KTaSi2O7 in P4/mbm by r2SCAN -> formation energy from the elements -3.01 eV atom⁻¹
Fe5As4 in I4/m by OFR2 -> atomic volume 14.2 Å^3/atom
Mo2ReIr3 in Pmma, (100) surface, slab: large by r2SCAN -> E_ads of H2O (r2SCAN) -0.81 eV, E_ads of NH3 (r2SCAN) -1.19 eV, r²SCAN relative adsorption energy ΔΔE_ads(H2O − NH3) 0.38 eV
CmSiO4 in I4_1/amd by r2SCAN -> density ρ 7.34 g/cm³, energy above the convex hull of competing phases 101 meV/atom, E_coh 6.27 eV atom⁻¹, DOS at EF 0.40 per eV per atom
PtAs2 in Pa-3 by PBEsol -> shear modulus 92 GPa, Young's modulus E 231 GPa
Mg16HfSi7O32 in P-43m by r2SCAN0 -> density ρ 4.01 g/cm³, energy above the convex hull of competing phases 58 meV/atom
Nb3N in Pnma by r2SCAN -> incompressibility 207 GPa
Ti3Nb2Au3C4 in P6_3/mmc by PBEsol -> density ρ 10.52 g/cm³, energy above the convex hull of competing phases 56 meV/atom, DOS at EF 0.39 per eV per atom
Li3Cu3Zn2Al6SeS13 in P1 by r2SCAN -> shear modulus 31 GPa, Young's modulus E 81 GPa
Sr3Nb4O12 in Cmmm by r2SCAN -> shear modulus 102 GPa, Young's modulus E 261 GPa
LiAgSiS3 in Cc by r2SCAN+rVV10 -> atomic volume 20.1 Å^3/atom
β-Y2Si2O7 in C2/m by a search for surface states (r2SCAN) -> calculated combined extension of occupied and unoccupied surface states into the gap 0.63 eV, calculated extent of occupied surface states into the band gap 0.47 eV, calculated extension of empty surface states into the gap from the conduction band edge 0.16 eV